Computed values

* N5Zr6 (C2/m), dilute solid solution of platinum: r²SCAN solution energy of Pt relative to its pure element 1.80 eV, solution energy of Pt at the solubility limit 4.21 eV, Pt-induced volume change per dopant atom 18.1 Å3
* GaCr4S8 (F-43m), (110) surface: r²SCAN r2SCAN molecular adsorption energy of CH4 -0.11 eV
* CN23Ti36Zn6 (Cm), no spin: r²SCAN formation enthalpy -1.50 eV atom⁻¹
* BaMn2V2O8 (I41/acd): r2SCAN+U calculated density 4.60 g/cm³, energy above the convex hull of competing phases -27 meV atom⁻¹